Calculated properties

## NbAsS5 [P-1]
r2SCAN+rVV10 results
crystallographic density D_x: 3.57 g/cm³
energy relative to the most stable decomposition products: 59 meV/atom
E_coh: 4.16 eV atom⁻¹

## TcAu2Tl5 [C2/m]
r2SCAN results
crystallographic density D_x: 12.52 g/cm³
energy relative to the most stable decomposition products: 66 meV/atom
E_coh: 2.92 eV atom⁻¹
total DOS at the Fermi energy: 0.50 per eV per atom

## TeF4 [P212121]
r2SCAN+rVV10 results
crystallographic density D_x: 4.78 g/cm³
energy relative to the most stable decomposition products: -196 meV/atom
E_coh: 3.48 eV atom⁻¹
experiment: density = 4.21 g/cm³

## Li2RhO3 [C2/m]
r2SCAN results
crystallographic density D_x: 5.15 g/cm³
energy relative to the most stable decomposition products: -10 meV/atom
E_coh: 4.44 eV atom⁻¹
total DOS at the Fermi energy: 0.35 per eV per atom